Computed values

Compound, Symmetry, Method, Volume [Å³/atom]
NaRhS2, R-3m, HSE06, 21
CuInSn, Ima2, r2SCAN, 20